formula	symmetry	case	functional	substitution energy [eV]
MoWN2	No. 156	point defect O_N (site 2 of 4), on 1 of 16 sublattice sites	GGA-PBE	-0.2